PBEsol predicts that Sc6Si2GeSe3 (#12) has a density of states N(E) averaged over approximately E_F ± 0.4 eV of 0.304 states/eV per atom, a Voigt–Reuss–Hill shear modulus of 43.88 GPa, a Hill Young's modulus E_H of 111.8 GPa, a highest zone-center phonon frequency of the computed cell of 346.5 cm⁻¹, an energy of mixing ΔE_mix (reference states: Sc2GeSe and Sc2SiSe, both in space group R-3m) of 0.001 meV/atom and a polycrystalline Poisson's ratio ν (Hill average) of 0.274.
PBEsol0 gives In2BN2P (Imm2) a theoretical minimum direct band gap of 1.365 eV.
MACE-MPA-0 (machine-learned potential) gives intermetallic ZrPd2 (#139) a min. optical phonon freq. at Γ (imag. as negative) of 98.14 cm⁻¹.
PBEsol predicts that Ta4CoP (tantalum cobalt phosphide) (#97) has an enthalpy of formation of -0.62 eV per atom.
WC gives Mo2BC (#38) a density of states N(E) averaged over approximately E_F ± 0.2 eV of 0.492 states/eV per atom and a Fermi-surface average of v_F of 5.921 10⁵ m/s.
AFQMC predicts that zinc-blende SrO has an E_coh of 4.964 eV per atom. In the lab, SrO (rock salt, Fm-3m) shows a cohesive energy of 239.8 kcal/mol.
M05-2X predicts that CsNaS2 (cesium sodium sulfide) (#44) has a theoretical energy band gap of 4.65 eV.
r²SCAN predicts that Sr2GeSe3 (#164) has a mean atomic volume of 28.2 Å³ per atom.
HSE06 predicts that intermetallic Mn4GaAl (#65) (-3.6% (001) biaxial strain) has a density of states N(E) averaged over approximately E_F ± 0.2 eV of 0.601 states/eV per atom, an E_strain of 48.51 meV/atom and a mean in-plane normal stress in the tension-positive convention of -20.54 GPa.
r²SCAN predicts that Ag2LiGaF6 (Fm-3m) has a static dielectric constant of 12.7.
PBEsol gives Ca2La4Sn2CN (#139) a min. optical phonon freq. at Γ (imag. as negative) of 41.67 cm⁻¹.
PBEsol gives In2Al5P3Bi4 (#160) a theoretical energy band gap of 0.00 eV.
PET-OMat-S (machine-learned potential) predicts that MgGa2SnN4 (magnesium gallium tin nitride) (#121) has a bulk modulus B of 140 GPa.
BLYP gives intermetallic NbPtCu (#187) an enthalpy of formation of -0.38 eV per atom.
HSE06 predicts that Zn5Ge (zinc germanide) (#12) has a mean atomic volume of 16.0 Å³ per atom.
LDA gives LiPd2Au9 (P-3m1) a density of states N(E) averaged over approximately E_F ± 0.4 eV of 0.325 states/eV per atom.
PBEsol predicts that SrCa3Pb2Sn2O12 (#1) has a mean atomic volume of 13.2 Å³ per atom.
HSE06 predicts that Ga4TiO8 (gallium titanium oxide) (#12) has an average distance d_avg from Ga to the 4 nearest atoms of 1.902 Å.
r²SCAN gives intermetallic Ti2WAl9 (#69) a λ_e-ph of 0.145 and an electronic MFP λ_e (T = 300 K) of 13.62 nm.
vdW-DF-cx predicts that Al3Ge (aluminum germanide) (#225) has an enthalpy of formation of 0.14 eV per atom.
PET-OMat-S (machine-learned potential) gives MgTaN2 (R-3m) an enthalpy of formation of -1.14 eV per atom.
r²SCAN gives Al5P3O3 (#25) a mean atomic volume of 17.9 Å³ per atom.
r2SCAN+SOC gives BaPdCuGa (R3m) (-3% biaxial strain in the (0001) plane) a density of states N(E) averaged over approximately E_F ± 0.2 eV of 0.578 states/eV per atom, a Fermi-surface average of v_F of 5.504 10⁵ m/s and a mean in-plane normal stress in the tension-positive convention of -4.394 GPa.
OFR2 gives Sc3InN4 (scandium indium nitride) (#221) a mean atomic volume of 11.7 Å³ per atom.